r2SCAN run on CsBF4 in I41/amd, no. 141 finished: ε_p of occupied Cs states = -3.47 eV, energy separation between the top of the Cs p band and the bottom of the next higher band = 1.10 eV
r2SCAN run on elpasolite Cs2NaScF6 in Fm-3m finished: ε_p of occupied Cs states = -3.97 eV